First-principles data

PBEsol + Landauer transport gives intergranular O in hcp Ru (Σ7 (0001) twist boundary) (interstitial, 2.26 solute atoms per nm²) (remark: the same calculation in r2SCAN missed its lab check on pure metals' clean boundaries; the solute changed the boundary's structure; may not be converged) a specific resistance added to the clean boundary's of -0.023 fΩ m², a specific resistance of 0.602 fΩ m², a mean electron reflection probability of 50.2 % and a Landauer conductance per area of 0.8344 ×10¹⁵ S/m².

LAK + Landauer transport predicts that Ni-site Cl in the Σ5 (210)/[001] symmetric tilt GB of NiAl with the CsCl structure (5.45 solute atoms per nm²) (remark: the same calculation in r2SCAN missed its lab check on pure metals' clean boundaries; the solute changed the boundary's structure; may not be converged) has a specific resistance added to the clean boundary's of 1.28 fΩ m², a specific resistance of 2.13 fΩ m², a mean electron reflection probability of 68.4 % and a Landauer conductance per area of 0.3206 ×10¹⁵ S/m².

r2SCAN + Landauer transport predicts that Ru-decorated Σ3 (112)[1-10] coherent twin boundary of bcc Mo (substituting for Mo, 1.37 solute atoms per nm²) (remark: this method missed its lab check on pure metals' clean boundaries; may not be converged) has a specific resistance added to the clean boundary's of 0 fΩ m², a specific resistance of 0.661 fΩ m², a mean electron reflection probability of 44.2 % and a Landauer conductance per area of 0.6693 ×10¹⁵ S/m².

r2SCAN + Landauer transport gives the Al-doped Σ3 (111)[1-10] coherent twin grain boundary of fcc Rh (substituting for Rh, 5.33 solute atoms per nm²) (remark: this method missed its lab check on pure metals' clean boundaries; may not be converged) a specific resistance added to the clean boundary's of 0.328 fΩ m², a specific resistance of 0.401 fΩ m², a mean electron reflection probability of 47.0 % and a Landauer conductance per area of 1.172 ×10¹⁵ S/m².

r2SCAN + Landauer transport predicts that Cl substituting for Sc at the Σ11 (113)[1-10] symmetric tilt grain boundary in L12 Al3Sc (0.9 solute atoms per nm²) (remark: this method missed its lab check on pure metals' clean boundaries; may not be converged) has a specific resistance added to the clean boundary's of -0.16 fΩ m², a specific resistance of 1.58 fΩ m², a mean electron reflection probability of 47.4 % and a Landauer conductance per area of 0.3007 ×10¹⁵ S/m².

PBEsol + Landauer transport gives ruthenium on the Al sublattice at the Σ3 (112)[1-10] symmetric tilt grain boundary in RuAl with the CsCl structure (4.59 solute atoms per nm²) (remark: the same calculation in r2SCAN missed its lab check on pure metals' clean boundaries; may not be converged) a specific resistance added to the clean boundary's of 2.09 fΩ m², a specific resistance of 2.71 fΩ m², a mean electron reflection probability of 78.8 % and a Landauer conductance per area of 0.2903 ×10¹⁵ S/m².

PBEsol + Landauer transport gives the fcc Cu Σ13 (431)[-111] symmetric tilt GB with Al at the boundary (substituting for Cu, 3.07 solute atoms per nm²) (remark: the same calculation in r2SCAN missed its lab check on pure metals' clean boundaries; may not be converged) a specific resistance added to the clean boundary's of 0.034 fΩ m², a specific resistance of 0.175 fΩ m², a mean electron reflection probability of 16.8 % and a Landauer conductance per area of 0.9633 ×10¹⁵ S/m².

PBEsol + Landauer transport gives Ag substituting for Si at the Σ11 (113)[1-10] symmetric tilt grain boundary in fluorite CoSi2 (2.13 solute atoms per nm²) (remark: the same calculation in r2SCAN missed its lab check on pure metals' clean boundaries; may not be converged) a specific resistance added to the clean boundary's of -0.11 fΩ m², a specific resistance of 1.77 fΩ m², a mean electron reflection probability of 58.8 % and a Landauer conductance per area of 0.3333 ×10¹⁵ S/m².

PBEsol with spin–orbit coupling + Landauer transport gives W at the Σ11 (113)[1-10] symmetric tilt grain boundary in fcc Ir (substituting for Ir, 1.17 solute atoms per nm²) (remark: the same calculation in r2SCAN missed its lab check on pure metals' clean boundaries; may not be converged) a specific resistance added to the clean boundary's of 0.068 fΩ m², a specific resistance of 0.396 fΩ m², a mean electron reflection probability of 43.4 % and a Landauer conductance per area of 1.097 ×10¹⁵ S/m².

LDA + Landauer transport predicts that Mn_Cu substitution at the (101)[010] STGB in θ-CuAl2 (1.08 solute atoms per nm²) (remark: the same calculation in r2SCAN missed its lab check on pure metals' clean boundaries; a lower structure of the clean boundary exists; the solute hardly binds there; the solute's site lies off the boundary plane; what a magnetic solute adds depends strongly on the functional; the functionals differ on the solute's moment; may not be converged) has a specific resistance added to the clean boundary's of 0.131 fΩ m², a specific resistance of 0.758 fΩ m², a mean electron reflection probability of 43.8 % and a Landauer conductance per area of 0.5772 ×10¹⁵ S/m².

LAK + Landauer transport gives the C54 TiSi2 (131) twin boundary with P substituting for Ti (2.74 solute atoms per nm², with a the shortest axis and c the longest) (remark: the same calculation in r2SCAN missed its lab check on pure metals' clean boundaries; may not be converged) a specific resistance added to the clean boundary's of -0.16 fΩ m², a specific resistance of 1.75 fΩ m², a mean electron reflection probability of 52.3 % and a Landauer conductance per area of 0.2994 ×10¹⁵ S/m².

r2SCAN + Landauer transport gives Co substituting for Ni at the (110) twin boundary in MnP-type NiSi (1.47 solute atoms per nm²) (remark: this method missed its lab check on pure metals' clean boundaries; the solute hardly binds there; the solute's site lies off the boundary plane; may not be converged) a specific resistance added to the clean boundary's of -0.020 fΩ m², a specific resistance of 1.15 fΩ m², a mean electron reflection probability of 41.1 % and a Landauer conductance per area of 0.3566 ×10¹⁵ S/m².

r2SCAN + Landauer transport gives the C11b MoSi2 (112)[1-10] symmetric tilt GB with Cu on Si sites (1.22 solute atoms per nm²) (remark: this method missed its lab check on pure metals' clean boundaries; may not be converged; sensitive to the cell, as the crystal has few channels) a specific resistance added to the clean boundary's of 14.9 fΩ m², a specific resistance of 29.8 fΩ m², a mean electron reflection probability of 79.4 % and a Landauer conductance per area of 0.02669 ×10¹⁵ S/m².

r2SCAN + Landauer transport gives Co at the [1-10]-tilt Σ3 (111) symmetric grain boundary in bcc W (interstitial, 2.87 solute atoms per nm²) (remark: this method missed its lab check on pure metals' clean boundaries; may not be converged) a specific resistance added to the clean boundary's of -0.37 fΩ m², a specific resistance of 1.10 fΩ m², a mean electron reflection probability of 48.3 % and a Landauer conductance per area of 0.4371 ×10¹⁵ S/m².